First-principles data

Ba4Hf3O10 (I4/mmm) by DFT (r2SCAN) => volume 15.4 Å3/atom
MgCdSi2As4 (I-4) by hybrid DFT (HSE06) => lattice thermal conductivity along the a axis at room temperature from the Boltzmann transport equation with HSE06 10.95 W m-1 K-1, b-axis lattice thermal conductivity at room temperature (HSE06, phonon BTE) 10.95 W m-1 K-1, HSE06 lattice thermal conductivity κ_lat in the c direction at room temperature from the phonon Boltzmann equation 9.70 W m-1 K-1, Λ at κ_cum/κ_L = 0.5 (HSE06 phonon BTE, 300 K) 277.2 nm, mean phonon thermal conductivity κ_ph at room temperature for isotopically pure material (Boltzmann transport, HSE06) 10.73 W m-1 K-1, HSE06-BTE ratio of four-phonon to total scattering for heat-conducting modes at room temperature 10.6 %